As measured, unstrained MgSiO3 (enstatite, Pbca) has a band gap of 8.8 eV (300 K, normal-incidence specular reflectance). When high-pressure clinoenstatite (MgSiO3) (C2/c, No. 15) ((100)-plane biaxial strain: +1%) is calculated with HSE06, the calculated lowest direct band-gap energy E_dir is 6.620 eV and the 50th-percentile optical transition energy is 14.69 eV.

When Cd2SeTe (P-4m2, No. 115) is calculated with Stillinger-Weber (force field) (remark: without LO-TO splitting), the highest Γ-point phonon frequency is 242 cm^-1.

When Pb2ZrO2Se2 (I4/mmm, No. 139) is calculated with SevenNet-0 (machine-learned potential), the elastic constant C44 is 20.64 GPa, the ν_H is 0.296, the polycrystalline longitudinal sound velocity is 3.968 km/s, the v_t (polycrystal) is 2.137 km/s and the Debye temperature from elastic wave velocities is 256.7 K.

When D022 Ni3Al is calculated with r²SCAN, the average volume per atom is 11.0 Å³/atom.

When InGa5N3As3 (Pmm2, No. 25) is calculated with MS1, the electronic density of states near the Fermi level (within about 0.4 eV) is 0.043 states/eV per atom.

We ran r²SCAN on CuPt-type InGaP2 (R3m configuration, 50% heteroatomic pairs) and found that its average volume per atom is 22.9 Å³/atom.

When Cr4IrRhSi2 (P-4m2, No. 115) is calculated with PET-OMat-S (machine-learned potential), the lowest optical phonon frequency at Γ (imaginary shown as negative) is 101.2 cm^-1.

When CaYLi2Sn2 (P-3m1, No. 164) is calculated with HSE06, the lowest optical phonon frequency at Γ (imaginary shown as negative) is 91.51 cm^-1.